Computed values

## GeO2, doped with 10^16 cm⁻³ Ga, grown at 1300 °C with anion share 1 and 10^0 bar of hydrogen
VASP (PBEsol with hybrid band edges) results
remark: hydrogen from H2 or its compound with the anion, whichever gives it the lower chemical potential
acceptor level: 0.178 eV